[HISS] monoclinic Ti4CoNiAl5 (Pm, No. 6), -3% biaxial strain in the (010) plane: volume per atom = 14.4 A^3/atom
[HSE06] monoclinic Mg5Zn3S8 (Pm, No. 6): calculated band gap = 3.96 eV
[SG4] YZnAl (P63/mmc), -3.6% biaxial strain in the (0001) plane, other dimensions held: strain energy = 37.65 meV per atom, mean biaxial stress (tension positive) = -9.075 GPa
[PET-OMat-S (machine-learned potential)] monoclinic Ru3AgCu4 (P2/m, No. 10): volume per atom = 13.5 A^3/atom
[r2SCAN] BiFe2F9 (P321) (remark: not the ground state): formation energy = -2.55 eV per atom
[PBEsol] cubic Mg6TiSe8 (Fm-3m, No. 225): strong-absorption onset (α = 10 μm⁻¹) = 1.064 eV, reflectance at 589 nm = 27.88 %, refractive index at a wavelength of 589 nm = 3.162, k (589 nm) = 0.466, refractive index at a wavelength of 193 nm = 2.096, k (193 nm) = 2.028
[LDA] cubic LuV4Cu3O12 (Im-3, No. 204): density of states N(E) averaged over approximately E_F ± 0.4 eV = 0.407 states/eV per atom, largest on-site spin moment = 0.000 μB
[PET-OMat-S (machine-learned potential)] Nb4LiAlC2 (P-6m2): lowest zone-center optical phonon frequency (negative if imaginary) = 56.80 1/cm